Calculated properties

CdCuI3 (C2/m) by r2SCAN+D3(BJ) -> calculated minimum direct band gap 1.631 eV
ZnCu2Sr2 (Immm) by PET-OMAD-S (machine-learned potential) -> E_f -0.07 eV per atom
GeSn4C (Cm), under 1.5 GPa by DFT (r2SCAN) -> maximum first-shell Ge–neighbour separation r_max 1.975 Å, relative volume change -2.294 %
Cs3ClI2 (P-3m1) by AM05 -> electron band mass 0.38 m_0